First-principles data

1. tetragonal MgZnO₂ (I4₁/amd), uniaxial [100] strain of -0.5%: PET-OMAD-S (machine-learned potential) V/N 10 Å³/atom
2. Heusler MnRh2Sn (Fm-3m): rSCAN DOS near EF (about ±0.2 eV) 0.317 states/eV per atom, mean Fermi velocity ⟨vF⟩ 5.922 10⁵ m/s, spin polarization around the Fermi energy 50.98 %, largest local spin magnetic moment μ_spin 3.910 μB
3. tetragonal Mn₄Si₃Sb₅ (P4̄m2): PBE largest local spin magnetic moment μ_spin 3.030 μB
4. cubic TiCo (Pm3̄m): WC V/N 13 Å³/atom
5. rhombohedral La₂CoNi (R3m), at 4 GPa: PBE DOS near EF (about ±0.2 eV) 1.204 states/eV per atom
6. cubic In₂O (Pn3̄m): PBEsol DOS near EF (about ±0.2 eV) 0.522 states/eV per atom, stiffness matrix element C11 76.17 GPa, stiffness matrix element C12 48.88 GPa, stiffness matrix element C44 -10.88 GPa
7. trigonal Au₂CuIn (P3m1): PW91 DOS near EF (about ±0.4 eV) 0.307 states/eV per atom
8. Hf4TiCN4 (R3m): SevenNet-0 (machine-learned potential) bulk modulus B0 264 GPa
9. hexagonal TaNbC₂ (P6̄m2): PBE V/N 13 Å³/atom
10. K2HgTiTe4 (I-42m), -3% biaxial strain in the (001) plane: PBE out-of-plane strain ε⊥ for the (001) orientation 1.638 %
11. Mg2STe (P4/mmm): GW (G0W0 from PBE) computed minimum direct band gap 2.246 eV
12. monoclinic YLuSi₂O₇ (C2): PBEsol static k value 9